Q: What does r2SCAN on HSE06 geometries give for a zirconium–copper defect pair (Zr_Hf–Cuᵢ) in m-hafnium oxide (charge 0, spin 1/2, about C1 symmetry, nucleus: Hf with 7 O at 2.04 to 2.28 Å, 3.45 Å from the atom with the most spin) (remark: this charge is never the stable one)?
A: The spin-up minus spin-down electron count in the atom's Voronoi cell is 0.020 electrons.